Computed values

| Crystal | Symmetry | Theory | Result |
|---|---|---|---|
| C12H12CdN4O5S | P-1 | r2SCAN+rVV10 | electron density-of-states effective mass 6.1 m0; effective density of states in the conduction band at 300 K 3.8e+20 cm⁻³; energy of the next conduction band above the lowest one 0.20 eV; valence-band hole effective mass 12 m0; DOS effective mass m*_DOS (holes) 7.2 m0; effective density of states for holes at T = 300 K 4.8e+20 cm⁻³ |
| CuZnF4 | I-4 | DFT-r2SCAN | electron density-of-states effective mass 27 m0; effective density of states in the conduction band at 300 K 3.5e+21 cm⁻³; energy separation to the next conduction band of the same spin 1.62 eV; absolute energy difference between the majority- and minority-spin conduction band edges 1.52 eV; valence-band hole effective mass 23 m0; DOS effective mass m*_DOS (holes) 10 m0 |